Simulation summary

An O atom (bonded to 3 In at 2.08 to 2.17 Å) in amorphous InGaZnO4 of low density (4.75 g/cm³) (defect-free, quenched sample 5) was studied in r²SCAN with semicore states (remark: such values missed their lab check; a learned potential made the glass), where its quadrupole coupling C_Q of ¹⁷O equals 3.54 MHz.